- zirconium titanium oxide (ZrTi$_5$O$_6$) [P$\bar{6}$2m, #189]: RPA@r2SCAN enthalpy of mixing ΔH$_{mix}$ from the P$\bar{6}$2m end members TiO and ZrO 25.09 meV atom⁻¹
- Zr5TiO6 [P-6]: rSCAN (remark: doubtful: it includes the strain energy of another functional's geometry) enthalpy of mixing ΔH$_{mix}$ from the P$\bar{6}$2m end members TiO and ZrO 20.65 meV atom⁻¹
- ordered Zr$_{0.5}$Ti$_{0.5}$O [P321, #150]: RPA@r2SCAN enthalpy of mixing ΔH$_{mix}$ from the P$\bar{6}$2m end members TiO and ZrO 32.20 meV atom⁻¹